Computed values

[r2SCAN] NbRbO3 (P-1): square root of the per-axis mean-square displacement (MSD) of Rb at 0 K = 0.059 angstrom, square root of the per-axis mean-square displacement (MSD) of Nb at 0 K = 0.036 angstrom, square root of the per-axis mean-square displacement (MSD) of O at 0 K = 0.062 angstrom
[r2SCAN+U] CoNiGeO4 (Imma): square root of the per-axis mean-square displacement (MSD) of Ni at 0 K = 0.038 angstrom, square root of the per-axis mean-square displacement (MSD) of Co at 0 K = 0.039 angstrom, square root of the per-axis mean-square displacement (MSD) of Ge at 0 K = 0.033 angstrom, square root of the per-axis mean-square displacement (MSD) of O at 0 K = 0.052 angstrom
[r2SCAN+rVV10] Mg2BaSb2 (P-3m1): square root of the per-axis mean-square displacement (MSD) of Ba at 0 K = 0.041 angstrom, square root of the per-axis mean-square displacement (MSD) of Mg at 0 K = 0.061 angstrom, square root of the per-axis mean-square displacement (MSD) of Sb at 0 K = 0.040 angstrom
[r2SCAN] RuInSr2O6 (P21/c): square root of the per-axis mean-square displacement (MSD) of Sr at 0 K = 0.041 angstrom, square root of the per-axis mean-square displacement (MSD) of In at 0 K = 0.031 angstrom, square root of the per-axis mean-square displacement (MSD) of Ru at 0 K = 0.029 angstrom, square root of the per-axis mean-square displacement (MSD) of O at 0 K = 0.059 angstrom
[r2SCAN] CrHfSi (Pnma): square root of the per-axis mean-square displacement (MSD) of Hf at 0 K = 0.029 angstrom, square root of the per-axis mean-square displacement (MSD) of Cr at 0 K = 0.042 angstrom, square root of the per-axis mean-square displacement (MSD) of Si at 0 K = 0.045 angstrom
[r2SCAN+rVV10] stannite SnCdAg2S4: square root of the per-axis mean-square displacement (MSD) of Ag at 0 K = 0.060 angstrom, square root of the per-axis mean-square displacement (MSD) of Cd at 0 K = 0.049 angstrom, square root of the per-axis mean-square displacement (MSD) of Sn at 0 K = 0.041 angstrom, square root of the per-axis mean-square displacement (MSD) of S at 0 K = 0.056 angstrom
[r2SCAN] ZrMgO3 (R-3): square root of the per-axis mean-square displacement (MSD) of Mg at 0 K = 0.051 angstrom, square root of the per-axis mean-square displacement (MSD) of Zr at 0 K = 0.033 angstrom, square root of the per-axis mean-square displacement (MSD) of O at 0 K = 0.054 angstrom
[r2SCAN] SnCrPdO6 (P42nm): square root of the per-axis mean-square displacement (MSD) of Pd at 0 K = 0.028 angstrom, square root of the per-axis mean-square displacement (MSD) of Cr at 0 K = 0.036 angstrom, square root of the per-axis mean-square displacement (MSD) of Sn at 0 K = 0.030 angstrom, square root of the per-axis mean-square displacement (MSD) of O at 0 K = 0.053 angstrom